With HSE06 on r²SCAN geometries, we obtain for a Ga atom (bonded to 4 O; 3.68 Å from the defect) at interstitial H (charge -1; as a hydroxyl; nearest metals Ga at 2.4 Å, Ga at 2.7 Å, In at 2.7 Å, Ga at 2.9 Å and Ga at 3.6 Å) in amorphous ternary oxide containing indium and gallium in a mole ratio of 1 to 5 (remark: such values missed their lab check; a learned potential made the glass; metals trap two of the electrons, and in HSE06 such forms are almost never as stable as charge +1; includes a lasting rearrangement of the glass) a NQCC C_Q for Ga-71 of 16.2 MHz.
With HSE06 on r²SCAN geometries, we obtain for a Ga atom (bonded to 4 O; 2.65 Å from the defect) at interstitial H (charge -1; as a hydroxyl; nearest metals Zn at 2.2 Å, In at 2.5 Å, In at 2.6 Å, Ga at 2.7 Å and Zn at 2.7 Å) in non-crystalline In–Ga–Zn oxide with [In]:[Ga]:[Zn] = 2:2:1 (remark: such values missed their lab check; a learned potential made the glass; metals trap two of the electrons, and in HSE06 such forms are almost never as stable as charge +1; includes a lasting rearrangement of the glass) a NQCC C_Q for Ga-71 of 14.8 MHz.